First-principles data

Y3Ir (Pnma), (010) slab, 9.2 Å thick
functional: GGA-PBEsol
density of states within about 0.2 eV of the Fermi level: 1.329 states/eV per atom